Calculated properties

HfZr2O6 in C2 / PBEsol / isotropic shear modulus μ (Hill approximation): 9.83 GPa / E_VRH: 26.75 GPa / Hill-averaged Poisson ratio: 0.360 / longitudinal acoustic velocity (polycrystalline average): 3.641 km/s / S-wave velocity of the polycrystalline material: 1.702 km/s
TaW6Mo in P2/m / EAM (force field) / isotropic shear modulus μ (Hill approximation): 139.5 GPa / E_VRH: 360.2 GPa / Hill-averaged Poisson ratio: 0.291 / longitudinal acoustic velocity (polycrystalline average): 5.154 km/s / S-wave velocity of the polycrystalline material: 2.799 km/s / θD from elastic constants: 368.3 K
Cd2HgTe3 in P3m1 / PBEsol+D3(BJ) / isotropic shear modulus μ (Hill approximation): 12.59 GPa / E_VRH: 34.84 GPa / elastic modulus C11: 72.54 GPa / elastic modulus C12: 41.31 GPa / elastic modulus C13: 37.52 GPa
FeCoSn2 in P6/mmm / MACE-MPA-0 (machine-learned potential) / isotropic shear modulus μ (Hill approximation): 63.95 GPa / E_VRH: 163.3 GPa / elastic modulus C11: 215.3 GPa / elastic modulus C12: 101.3 GPa / elastic modulus C13: 55.13 GPa / elastic modulus C33: 243.1 GPa
Ca2MgNiO6 in P4/mmm / PET-OMat-S (machine-learned potential) / isotropic shear modulus μ (Hill approximation): 19.57 GPa / E_VRH: 55.24 GPa / elastic modulus C11: 201.0 GPa / elastic modulus C12: 59.51 GPa / elastic modulus C13: 53.92 GPa / elastic modulus C33: 198.3 GPa
GeSi2C3 in P3m1 / PBEsol / isotropic shear modulus μ (Hill approximation): 171.2 GPa / E_VRH: 404.4 GPa / elastic modulus C11: 471.6 GPa / elastic modulus C12: 98.47 GPa / elastic modulus C13: 63.16 GPa
NbMo in Pm-3m / PET-OMat-S (machine-learned potential) / isotropic shear modulus μ (Hill approximation): 56.25 GPa / E_VRH: 155.0 GPa / elastic modulus C11: 335.4 GPa / elastic modulus C12: 149.0 GPa / elastic modulus C44: 39.62 GPa / Hill-averaged Poisson ratio: 0.378
NaLaZr2O6 in P4/mmm / PBE / isotropic shear modulus μ (Hill approximation): 75.01 GPa / E_VRH: 194.1 GPa / elastic modulus C11: 290.4 GPa / elastic modulus C12: 63.13 GPa / elastic modulus C13: 99.10 GPa
W3Co3GeSi2 in P-62m / SevenNet-0 (machine-learned potential) / isotropic shear modulus μ (Hill approximation): 47.06 GPa / E_VRH: 132.3 GPa / elastic modulus C11: 299.2 GPa / elastic modulus C12: 209.8 GPa / elastic modulus C13: 204.7 GPa / elastic modulus C33: 275.1 GPa
AuCdGa4 in Pmn21 / PET-OMat-S (machine-learned potential) / isotropic shear modulus μ (Hill approximation): 7.89 GPa / E_VRH: 22.40 GPa / Hill-averaged Poisson ratio: 0.420 / longitudinal acoustic velocity (polycrystalline average): 2.680 km/s / S-wave velocity of the polycrystalline material: 0.994 km/s / θD from elastic constants: 123.0 K
Sr2GeTe3 in P-3m1 / SevenNet-0 (machine-learned potential) / isotropic shear modulus μ (Hill approximation): 19.28 GPa / E_VRH: 48.21 GPa / Hill-averaged Poisson ratio: 0.251 / longitudinal acoustic velocity (polycrystalline average): 3.357 km/s / S-wave velocity of the polycrystalline material: 1.937 km/s / θD from elastic constants: 197.7 K
GaPO4 in I-4 / LDA / isotropic shear modulus μ (Hill approximation): 17.62 GPa / E_VRH: 43.18 GPa / elastic modulus C11: 52.77 GPa / elastic modulus C12: -6.02 GPa / elastic modulus C13: 27.95 GPa
CsBr in Pm-3m, cell parameters taken from CsCl / SevenNet-0 (machine-learned potential) / isotropic shear modulus μ (Hill approximation): 10.14 GPa / E_VRH: 26.62 GPa / elastic modulus C11: 36.81 GPa / elastic modulus C12: 17.25 GPa / elastic modulus C44: 10.38 GPa / Hill-averaged Poisson ratio: 0.313; vs lab value: unstrained CsBr (CsCl type, Pm-3m): shear modulus 8.9 GPa (single crystal, 286 K, Hill average of single-crystal constants, ultrasonic pulse), C11 30.63 GPa (single crystal, 298 K), C12 8.4 GPa (single crystal, 298 K), C44 7.6 GPa (single crystal, 286 K); unstrained CsBr (Pm-3m): Young's modulus 22.4 GPa (polycrystal, 293 K, Hill average computed from single-crystal elastic constants), Poisson's ratio 0.266 (polycrystal, 293 K, Hill average computed from single-crystal elastic constants)
InN in F-43m / PBEsol / isotropic shear modulus μ (Hill approximation): 52.75 GPa / E_VRH: 140.0 GPa / elastic modulus C11: 171.9 GPa / elastic modulus C12: 116.0 GPa / elastic modulus C44: 80.59 GPa / Hill-averaged Poisson ratio: 0.327
Sr3CuFe2O6 in P4/mmm / MACE-MPA-0 (machine-learned potential) / isotropic shear modulus μ (Hill approximation): 53.67 GPa / E_VRH: 135.0 GPa / elastic modulus C11: 200.2 GPa / elastic modulus C12: 103.4 GPa / elastic modulus C13: 31.47 GPa / elastic modulus C33: 140.3 GPa
cubic BaTiO3 in Pm-3m / MACE-MPA-0 (machine-learned potential) / isotropic shear modulus μ (Hill approximation): 104.8 GPa / E_VRH: 261.5 GPa / elastic modulus C11: 285.4 GPa / elastic modulus C12: 115.9 GPa / elastic modulus C44: 120.9 GPa / Hill-averaged Poisson ratio: 0.247; vs lab value: Young's modulus 120 GPa (cubic, ceramic, above Tc), C11 214 GPa (cubic), C12 140 GPa (cubic), C44 119 GPa (cubic); BaTiO3 (P4mm): shear modulus 37 GPa (298 K), Poisson's ratio 0.34 (296 K)
MgCu7O8 in Pm / MACE-MPA-0 (machine-learned potential) / isotropic shear modulus μ (Hill approximation): 16.35 GPa / E_VRH: 46.87 GPa / Hill-averaged Poisson ratio: 0.433 / longitudinal acoustic velocity (polycrystalline average): 5.108 km/s / S-wave velocity of the polycrystalline material: 1.755 km/s / θD from elastic constants: 261.9 K
Sc2Ti2O7 in Fd-3m / PBEsol / isotropic shear modulus μ (Hill approximation): 101.2 GPa / E_VRH: 260.9 GPa / elastic modulus C11: 384.3 GPa / elastic modulus C12: 116.2 GPa / elastic modulus C44: 83.78 GPa
MgZnO2 in R-3m / rigid-ion Morse (force field) / isotropic shear modulus μ (Hill approximation): 106.7 GPa / E_VRH: 267.1 GPa / E − E(P-4m2): -117.0 meV per atom / Hill-averaged Poisson ratio: 0.251 / longitudinal acoustic velocity (polycrystalline average): 7.684 km/s / S-wave velocity of the polycrystalline material: 4.429 km/s
Ba2AlNbO6 in P4/mmm / PET-OMat-S (machine-learned potential) / isotropic shear modulus μ (Hill approximation): 100.1 GPa / E_VRH: 245.9 GPa / elastic modulus C11: 280.5 GPa / elastic modulus C12: 89.42 GPa / elastic modulus C13: 99.80 GPa / elastic modulus C33: 221.7 GPa
Ge5S2Se3 in R-3m / PET-OMat-S (machine-learned potential) / isotropic shear modulus μ (Hill approximation): 32.84 GPa / E_VRH: 82.35 GPa / elastic modulus C11: 97.95 GPa / elastic modulus C12: 31.13 GPa / elastic modulus C13: 40.58 GPa / elastic modulus C33: 81.42 GPa
B4 ZnO / LDA / isotropic shear modulus μ (Hill approximation): 40.30 GPa / E_VRH: 111.4 GPa / elastic modulus C11: 214.3 GPa / elastic modulus C12: 135.9 GPa / elastic modulus C13: 122.3 GPa; vs lab value: shear modulus 45 GPa (hexagonal, 293 K, polycrystal average from single-crystal data), Young's modulus 127 GPa, C11 207 GPa (300 K), C12 117.7 GPa (hexagonal), C13 105.1 GPa (single crystal)
CdZn2Te3 in P3m1 / PET-OMAD-S (machine-learned potential) / isotropic shear modulus μ (Hill approximation): 19.51 GPa / E_VRH: 51.14 GPa / elastic modulus C11: 74.41 GPa / elastic modulus C12: 30.64 GPa / elastic modulus C13: 28.01 GPa / elastic modulus C33: 83.44 GPa
Hf2Ta3WC6 in Cm / MACE-MPA-0 (machine-learned potential) / isotropic shear modulus μ (Hill approximation): 221.9 GPa / E_VRH: 548.8 GPa
Ga5AlN6 in Cm / PET-OMAD-S (machine-learned potential) / isotropic shear modulus μ (Hill approximation): 103.8 GPa / E_VRH: 262.2 GPa / Hill-averaged Poisson ratio: 0.263 / calculated Vickers hardness (empirical relation): 15.67 GPa / longitudinal acoustic velocity (polycrystalline average): 7.550 km/s / S-wave velocity of the polycrystalline material: 4.280 km/s
Pb2GeS2Se in P3m1 / PET-OMAD-S (machine-learned potential) / isotropic shear modulus μ (Hill approximation): 14.07 GPa / E_VRH: 38.65 GPa / elastic modulus C11: 74.35 GPa / elastic modulus C12: 42.83 GPa / elastic modulus C13: 37.25 GPa / elastic modulus C33: 74.45 GPa
RbScPBr in R3m / MACE-MPA-0 (machine-learned potential) / isotropic shear modulus μ (Hill approximation): 16.37 GPa / E_VRH: 42.87 GPa / elastic modulus C11: 58.73 GPa / elastic modulus C12: 27.21 GPa / elastic modulus C13: 25.57 GPa / elastic modulus C33: 62.92 GPa
Ca2ZrTiO6 in P4/mmm / PBEsol / isotropic shear modulus μ (Hill approximation): 96.47 GPa / E_VRH: 244.8 GPa / elastic modulus C11: 301.4 GPa / elastic modulus C12: 146.8 GPa / elastic modulus C13: 85.44 GPa
PbNbO3 in Pm-3m / SevenNet-l3i5 (machine-learned potential) / isotropic shear modulus μ (Hill approximation): 61.86 GPa / E_VRH: 165.0 GPa / elastic modulus C11: 302.4 GPa / elastic modulus C12: 96.93 GPa / elastic modulus C44: 43.50 GPa / Hill-averaged Poisson ratio: 0.334
ScPb2TaO6 in Amm2 / MACE-MPA-0 (machine-learned potential) / isotropic shear modulus μ (Hill approximation): 52.08 GPa / E_VRH: 133.9 GPa / Hill-averaged Poisson ratio: 0.285 / longitudinal acoustic velocity (polycrystalline average): 4.500 km/s / S-wave velocity of the polycrystalline material: 2.468 km/s / θD from elastic constants: 337.5 K
Sb in Pm-3m / PET-OMAD-S (machine-learned potential) / isotropic shear modulus μ (Hill approximation): 30.74 GPa / E_VRH: 79.12 GPa / elastic modulus C11: 144.9 GPa / elastic modulus C12: 20.36 GPa / elastic modulus C44: 18.35 GPa; vs lab value: Sb (R-3m): Young's modulus 80 GPa (293 K); Sb (trigonal, R-3m): shear modulus 20 GPa
HfMoC in P3m1 / SevenNet-l3i5 (machine-learned potential) / isotropic shear modulus μ (Hill approximation): 81.47 GPa / E_VRH: 216.8 GPa / elastic modulus C11: 314.8 GPa / elastic modulus C12: 127.7 GPa / elastic modulus C13: 173.8 GPa / elastic modulus C33: 360.3 GPa